First-principles data

- CaCu in Pm-3m: r2SCAN elastic constant C44 21.50 GPa, Poisson's ratio (Hill average) 0.291, longitudinal speed of sound in a polycrystal 4.193 km/s, transverse speed of sound in a polycrystal 2.278 km/s, elastic Debye temperature 269.9 K